Simulation summary

Compound	Space group	Case	Method	Remark	Result
LiSbWO$_{6}$	Imma	-	PBEsol	doubtful	hole mass (harmonic mean over directions) 2.619 m_e
Ga4PAs3	Pc	+3% biaxial strain in the (010) plane, other dimensions held	r2SCAN	-	hole mass (harmonic mean over directions) 0.114 m_e
SnGe$_{5}$N$_{8}$	R$\bar{3}$m	under uniaxial strain of +2% in the [1$\bar{1}$00] direction, other dimensions fixed	PBE	doubtful	hole mass (harmonic mean over directions) 0.837 m_e
Ge2Si	Imma	+2.25% shear strain between [001] and [100]	r2SCAN	-	hole mass (harmonic mean over directions) 0.134 m_e; energy relative to the unstrained cell 2.488 meV/atom; shear stress 1.643 GPa
paraelectric TaLiO$_{3}$	-	at a pressure of 4 GPa	AM05	doubtful	hole mass (harmonic mean over directions) 1.610 m_e
Zr$_{3}$HfO$_{8}$	C2/m	at a pressure of 4 GPa	r2SCAN	doubtful	hole mass (harmonic mean over directions) 0.705 m_e
ScGe$_{2}$SbTe$_{5}$	P3m1	-	LDA	-	hole mass (harmonic mean over directions) 0.141 m_e
Ga$_{3}$InO$_{6}$	Cm	at a pressure of 4.5 GPa	PBEsol	doubtful	hole mass (harmonic mean over directions) 0.840 m_e
GaInSe$_{2}$	P3m1	under biaxial strain of +1.5% in the (0001) plane, other dimensions fixed	optB88-vdW	-	hole mass (harmonic mean over directions) 0.152 m_e
BaCaSn₂O₆	P4/mmm	-	r2SCAN	doubtful	hole mass (harmonic mean over directions) 1.242 m_e
Zn$_{2}$SeTe	P3m1	-	AM05	-	hole mass (harmonic mean over directions) 0.220 m_e
tetragonal TiPbO$_{3}$	P4mm	-1.6% equibiaxial strain in (110)	PBEsol	-	hole mass (harmonic mean over directions) 0.457 m_e; energy relative to the unstrained cell 4.141 meV/atom; mean in-plane stress, positive in tension -3.271 GPa